Calculations on S migration by the interstitial mechanism in Co (P63/mmc) (ferromagnetic) with r²SCAN on rescaled RPBE geometries (remark: not checked against measurements; this functional tends to overestimate metals' moments) yield a migration barrier for diffusion within the (001) plane (without zero-point energy) of 0.45 eV and a migration barrier for diffusion within the (001) plane (with zero-point energy from RPBE) of 0.43 eV. Calculations on interstitial Cl (Cl$_{i}$) diffusion in V$_{2}$AlC (#194) with PBEsol on rescaled r²SCAN geometries (remark: not checked against measurements) yield a migration barrier for diffusion within the (001) plane (without zero-point energy) of 1.64 eV and a migration barrier for diffusion within the (001) plane (with zero-point energy from r2SCAN) of 1.62 eV.